Calculated properties

compound	space group	theory	enthalpy of formation [eV/atom]
Ni3Rb2Se4	No. 70	r2SCAN	-0.76